Crystal & System & Method & Remark & Orders of magnitude in uptake-rate ratio, TiSi$_2$(001) over SiO$_2$, at 150 °C \\
\hline
bare C54-TiSi2(001) versus amorphous SiO2 with 4.1 OH per nm² & initial uptake of tricarbonyl(trimethylenemethane)ruthenium after the inhibitor pyridine (100 Pa; a full layer wherever it stays), precursor at 10 Pa & transition-state theory on optB88-vdW//r2SCAN+rVV10 (no better than guessing on published processes) & r2SCAN+rVV10 missed its lab check on sticking probabilities; first steps on ideal surfaces, not a film's selectivity; one patch of a glass that a learned potential made; the reference surface relaxed to a lower form; the slab has a lower form; this approach missed its lab check on selectivity; uptake on TiSi2(001) is rough & -23.3 \\